{"compound": "GeHfO6Sr2", "space_group": "Fm-3m, no. 225", "method": "DFT (r2SCAN)", "remark": "doubtful", "electron effective mass [m_0]": 0.89}
{"compound": "GaAlP2", "space_group": "R3m", "system": "+1.2% shear strain between [0001] and [1-100]", "method": "DFT (PBE)", "remark": "doubtful: the cell may not be fully relaxed", "electron effective mass [m_0]": 0.27}
{"compound": "orthorhombic germanium monosulfide", "system": "(100)-plane biaxial strain: +3%, cell clamped out of plane", "method": "DFT (PBEsol)", "electron effective mass [m_0]": 0.30}
{"compound": "ordered Hf0.5Ti0.5O2", "space_group": "Cm, no. 8", "system": "(010)-plane biaxial strain: +3%, cell clamped out of plane", "method": "PW91", "remark": "doubtful", "electron effective mass [m_0]": 6.47}
{"compound": "ordered Sn0.75Ge0.25O2", "space_group": "C2/m, no. 12", "system": "(010) biaxial strain, ε = +1.5%", "method": "DFT (PBEsol)", "electron effective mass [m_0]": 0.18}
{"compound": "magnesium germanium arsenide (MgGeAs2)", "space_group": "Pna21, no. 33", "method": "DFT (r2SCAN)", "remark": "doubtful: the k-points may have missed a band edge, or a crossing of bands", "electron effective mass [m_0]": 0.12}
{"compound": "Y2GaN3", "space_group": "P3m1", "method": "AM05", "electron effective mass [m_0]": 0.29}
{"compound": "AlInN3Y", "space_group": "C2/m, no. 12", "method": "vdW-DF2", "electron effective mass [m_0]": 0.13}
{"compound": "Y3CF5", "space_group": "P-62m", "method": "DFT (PBE)", "electron effective mass [m_0]": 0.59}
{"compound": "diindium pentatelluride (In2Te5)", "space_group": "I4/m, no. 87", "method": "DFT (PBEsol)", "electron effective mass [m_0]": 0.30}
{"compound": "2H-CuScO2", "space_group": "P63/mmc", "system": "-2% biaxial strain in the (0001) plane", "method": "DFT (PBEsol)", "electron effective mass [m_0]": 1.06}
{"compound": "K3NbO8", "space_group": "I-42m", "system": "on the lattice of Rb3NbO8", "method": "DFT-LDA", "electron effective mass [m_0]": 2.17}
{"compound": "HfO6SnSr2", "space_group": "I4/m, no. 87", "system": "under uniaxial strain of -3% in the [110] direction", "method": "vdW-DF", "remark": "doubtful: the cells may be in different spin or electronic states, so their differences needn't come from the stated change", "electron effective mass [m_0]": 0.49}
{"compound": "InN6Sc5", "space_group": "P2/m, no. 10", "system": "(001) biaxial strain, ε = +1.6%", "method": "DFT (PBEsol)", "electron effective mass [m_0]": 0.26}
{"compound": "CdO2Sn", "space_group": "P4mm, no. 99", "method": "mBJ", "electron effective mass [m_0]": 0.42}
{"compound": "hexagonal boron nitride", "system": "(0001) biaxial strain, ε = +2%", "method": "GLLB-SC", "electron effective mass [m_0]": 0.67}
{"compound": "GeHf2N4", "space_group": "Pm, no. 6", "method": "DFT (PBEsol)", "electron effective mass [m_0]": 0.41}
{"compound": "SrMgFeH6", "space_group": "F-43m", "method": "DFT (PBEsol)", "electron effective mass [m_0]": 0.87}
{"compound": "Cd2Sb2O7", "space_group": "C2/m", "method": "PW91", "electron effective mass [m_0]": 0.25}
{"compound": "Na2SiO3", "space_group": "Cmc21", "system": "+2.4% biaxial strain in the (010) plane, other dimensions held", "method": "revPBE", "electron effective mass [m_0]": 0.48}
{"compound": "Zn6SeTe5", "space_group": "P3m1", "system": "+2% uniaxial strain along [1-100], other dimensions held", "method": "DFT (PBEsol)", "electron effective mass [m_0]": 0.10}
{"compound": "HfLi8O6", "space_group": "R-3, no. 148", "method": "DFT (PBE)", "remark": "doubtful", "electron effective mass [m_0]": 1.52}
{"compound": "Ga2AlN3", "space_group": "Cm", "system": "+3% biaxial strain in the (100) plane", "method": "DFT (PBEsol)", "electron effective mass [m_0]": 0.20}
{"compound": "BaSr2Ti3O9", "space_group": "P4/mmm", "method": "DFT-LDA", "electron effective mass [m_0]": 0.53}